Q: What does BLYP give for Li1 Na1 S4 Sb1 Sc1 in P2/m, #10?
A: The volume is 22.0 Å3/atom.

Q: What does vdW-DF give for a (110)-oriented surface of Pd1 Rh5 in P4/mmm, #123 (7.6 Å film)?
A: The vacuum work function is 4.96 eV.

Q: What does DFT (r2SCAN) give for Mg1 Sb1 Zr1 in I4/mmm, #139?
A: The volume is 23.5 Å3/atom.

Q: What does DFT (r2SCAN) give for Ga substituting for Zn in Ni3ZnC in Pm-3m (1 in 8)?
A: The substitution energy E_sub is -0.29 eV.

Q: What does TM give for SrNiCu2 in R-3m?
A: The electronic DOS in a window of about ±0.2 eV centered on the Fermi energy is 0.500 states/eV per atom and the Fermi velocity averaged over the Fermi surface is 4.896 10⁵ m/s.

Task: estimate the DFT (r2SCAN) result for Pb substituting for Bi in Au4InBiSb2 in I4/mmm (1 in 4).
Answer: electronic DOS in a window of about ±0.4 eV centered on the Fermi energy 0.434 states/eV per atom

Task: estimate the PET-OMat-S (machine-learned potential) result for a (10-11)-oriented surface of Cr6 Ti7 in R-3m, #166 (12.3 Å film).
Answer: surface energy per unit area 2.17 J/m^2

Q: What does hybrid DFT (HSE06) give for Cr3 V5 in P4/mmm, #123 (remark: doubtful: it includes the strain energy of another functional's geometry)?
A: The formation energy is 0.30 eV per atom.

Task: estimate the SCAN+rVV10 result for Cd substituting for In (next to 1 Ag, 6 In and 4 Ni) in Ni5AgIn9 in P31m (5.56% Cd).
Answer: electronic DOS in a window of about ±0.4 eV centered on the Fermi energy 0.313 states/eV per atom

Task: estimate the DFT (PBEsol) result for Br5 Cs2 Tl3 in C2/m, #12.
Answer: volume 40.1 Å3/atom

Task: estimate the HISS result for a (001)-oriented surface of Br4 Cl2 Ru1 Tl2 in C2/m, #12 (11.7 Å film).
Answer: EA 5.09 eV

Task: estimate the vdW-DF3-opt2 result for B5 Ga1 N6 in P-62m, #189 (remark: doubtful: the cell and its end members may not have kept one structure).
Answer: BN–GaN mixing energy (P-6m2 endmembers as reference) 151.7 meV/atom